Simulation summary

We ran DFT (PBEsol) on NaCuC₂ [P4/mmm] (remark: without LO-TO splitting) and found that its highest-frequency Γ mode without LO–TO splitting is 1968 cm-1.

When Ta₄AlW₅ [P4/mmm] (-0.5% biaxial strain in the (001) plane) is calculated with DFT (r2SCAN) (remark: without LO-TO splitting), the highest-frequency Γ mode without LO–TO splitting is 354 cm-1.